First-principles data

CuAlS2 in P63/mmc
functional: GGA-PBEsol
density: 3.520 g cm⁻³
average nearest-neighbor distance: 2.191 angstrom
unit-cell edge length a: 3.518 angstrom
unit-cell parameter c: 13.62 angstrom
mean bond length between the Al site and its 6 nearest neighbours: 2.402 angstrom
experimental value: CuAlS2 (chalcopyrite, I-42d): density 3.47 g/cm³

Al₂RuCo in #123
functional: GGA-PBEsol
frequency of the lowest Γ-point optical mode (negative values denote imaginary frequencies): 182.5 cm⁻¹

HfSi₂N₄ in #6
functional: HSE06@PBE
computed electronic band gap: 3.8 eV

lithium niobite (LiNbO₂), biaxially strained by +3% in the (0001) plane
functional: GW (G0W0 from PBEsol)
computed lowest direct bandgap: 2.207 eV

full-Heusler TaFe2Al in Fm-3m
functional: optB86b-vdW
volume per atom: 13 Å3/atom

ordered NiSe₀.₅Te₀.₅ in #115
functional: r²SCAN
remark: doubtful: it includes the strain energy of another functional's geometry
E_form: -0.2 eV per atom

Al₄Cu₂Ni₃Pt in #156
functional: EAM (force field)
stiffness matrix element C44: 22.06 GPa

PtSeTe in #156, pressure: 1 GPa
functional: PBE+D3(BJ)
frequency of the lowest Γ-point optical mode (negative values denote imaginary frequencies): 124.4 cm⁻¹